At the HSE level, tetragonal Zn2GeS4 [#121] shows a calculated direct gap Eg^dir of 3.62 eV and a calculated SOC-corrected band gap of 3.61 eV.

At the HSE level, monoclinic Pr2Ta2O7Cl2 [#12] (remark: 4f levels left out) shows a calculated direct gap Eg^dir of 4.66 eV, a calculated SOC-corrected band gap of 4.59 eV and a calculated min. direct gap (incl. SOC) of 4.59 eV.